Computed values

Within DFT-HSE06, CsPrW2O8 (C2/c) (remark: 4f levels left out) is found to have a calculated E_g^dir of 5.26 eV, a calculated SOC-corrected band gap of 5.19 eV and a calculated direct gap E_g,dir with spin-orbit coupling included of 5.20 eV.
Within DFT-r2SCAN, TlNi2Se2 (I4/mmm, #139) is found to have a principal EFG component V_zz at the Tl site of 0.81 ×10²¹ V/m², an asymmetry parameter η of the Tl EFG tensor of 0.00, a principal EFG component V_zz at the Ni site of -1.75 ×10²¹ V/m², an asymmetry parameter η of the Ni EFG tensor of 0.00, a Ni NQCC (absolute value) of 6.85 MHz and a highest Ni NQR frequency of 3.43 MHz.
Within DFT-r2SCAN, MgZn2Ga2 (I4/mmm, #139) is found to have an ε_2 at 3 eV excluding the intraband (Drude) term of 25 and an ε_2 at 5 eV excluding the intraband (Drude) term of 3.4.
Within r²SCAN+rVV10, C12H10Co2O11S2 (C2/c, #15) is found to have a NN H–O separation of 0.97 Å, a NN H–C separation of 1.08 Å, a NN C–O separation of 1.26 Å, a nearest-neighbour spacing d(C–C) of 1.38 Å, a NN C–S separation of 1.71 Å and a NN Co–O separation of 2.00 Å.